Calculated properties

rhombohedral lithium niobite (R3m), (11-20) surface, 8.7 Å film by DFT-HSE06 => avg. NN distance rNN 1.990 Å, distance between the top and bottom atomic planes of the slab 7.139 Å, shortest interatomic distance d_min 1.896 Å
monoclinic MgAs3P (Pc) by DFT-PBEsol => incompressibility 51 GPa